Calculated properties

[r2SCAN on r2SCAN+rVV10 geometries] hydroxylated α-Al2O3(0001), with 15.3 bridging OH per nm², C atom (bonded to 3 H and In; one of 3 alike) of intact adsorbed InMe3, coverage 0.73 per nm²: Bader charge on C in the ground state = -0.41 e, Bader charge of C with the core hole (hole charge included) = -1.22 e, ΔN_Bader of the adsorbate (core-hole state minus ground state, overestimates charge transfer) = 0.09, spread of initial-state C 1s binding-energy shifts over like sites (maximum minus minimum) = 0.11 eV
[r2SCAN on r2SCAN+rVV10 geometries] OH-terminated amorphous HfO2 (6.7 OH nm⁻²), C atom (bonded to 2 H, N and C) of intact adsorbed BuNH2, θ = 0.84 nm⁻² (remark: one small patch, and a learned potential made the glass): Bader charge on C in the ground state = 0.34 e, Bader charge of C with the core hole (hole charge included) = -0.75 e, ΔN_Bader of the adsorbate (core-hole state minus ground state, overestimates charge transfer) = 0.12
[r2SCAN on r2SCAN+rVV10 geometries] amorphous SiO2 with 4.1 F atoms/nm², C atom (in C4H8O; bonded to 3 H and C) of reacted butanal (inserted into a surface Si-O bond), θ = 0.69 nm⁻² (remark: one small patch, and a learned potential made the glass; the surface is metastable, as it has a lower form; other products may be lower): Bader charge on C in the ground state = -0.03 e, Bader charge of C with the core hole (hole charge included) = -1.09 e, ΔN_Bader of the adsorbate (core-hole state minus ground state, overestimates charge transfer) = 0.08
[r2SCAN on r2SCAN+rVV10 geometries] clean Si(100)-p(2×2) surface with asymmetric dimers, C atom (in C2H5; bonded to 2 H and C, and to Si of the surface) of reacted AlEt3 (split into C4H10Al (on Si) and C2H5 (on Si)), θ = 0.85 nm⁻² (remark: other products may be lower): Bader charge on C in the ground state = -0.65 e, Bader charge of C with the core hole (hole charge included) = -1.36 e, ΔN_Bader of the adsorbate (core-hole state minus ground state, overestimates charge transfer) = 0.28
[r2SCAN] Mo (molybdenum) (Im-3m), carbon interstitial at a coherent twin boundary (CTB) lying on (112): Q_Bader(C), lowest-energy fault site = -1.56 e, dNN(C), lowest-energy fault site = 2.04 Å, Bader charge of C far from the fault = -1.56 e, nearest-neighbor distance of C far from the fault = 1.955 Å, relaxation volume at a bulk-like site far from the fault plane = 8.4 Å³
[r2SCAN on r2SCAN+rVV10 geometries] O-precovered Ru(0001) (0.25 ML, hcp sites, 2×2), C atom (bonded to 3 H and C; one of 4 alike) of intact adsorbed SiH3(NiPr2), θ = 0.99 nm⁻² (remark: at best metastable, as a reacted form is lower; the hole is probably overscreened in this small cell): Bader charge of C with the core hole (hole charge included) = -1.10 e, ΔN_Bader of the adsorbate (core-hole state minus ground state, overestimates charge transfer) = 0.32
[r2SCAN on r2SCAN+rVV10 geometries] O-terminated TiN(111) (1 ML of O on the sites of the next N layer, with H on one third of the O atoms), C atom (bonded to 3 H and C; one of 3 alike) of intact adsorbed AlEt3, θ = 1.08 nm⁻² (remark: an idealized termination): Bader charge on C in the ground state = -0.01 e
[r2SCAN] BN (F-43m), C on B's site next to O on N's site, charge 0, atom: C with 3 N at 1.46 to 1.47 Å, part of the defect: ground-state Bader charge of C = 0.75 e
[r2SCAN] 4H-silicon carbide, O–O complex (O_{i}–O_{i}), 4H polytype, charge 0, on the C site with 4 Si at 1.88 to 1.90 Å, atom: C with 2 O at 1.40 to 1.42 Å and 2 Si at 1.85 Å, 1.4 Å from the defect: ground-state Bader charge of C = -0.28 e, C Bader charge variation ΔQ with respect to the perfect lattice = 2.45 e
[r2SCAN on r2SCAN+rVV10 geometries] Ir(111) (clean surface), C atom (bonded to 2 O and C, and to Ir of the surface) of intact adsorbed CF3COOH, θ = 0.98 nm⁻²: Bader charge on C in the ground state = 0.96 e, Bader charge of C with the core hole (hole charge included) = 0.06 e, ΔN_Bader of the adsorbate (core-hole state minus ground state, overestimates charge transfer) = 0.80
[r2SCAN on r2SCAN+rVV10 geometries] clean (110) surface of RuAl, C atom (bonded to 3 H and Si; one of 6 alike) of intact adsorbed SiMe3(NHSiMe3), θ = 1.00 nm⁻² (remark: at best metastable, as a reacted form is lower; the hole is probably overscreened in this small cell; a charge-transfer final state, so the main line may lie higher): Bader charge of C with the core hole (hole charge included) = -1.42 e, ΔN_Bader of the adsorbate (core-hole state minus ground state, overestimates charge transfer) = 0.54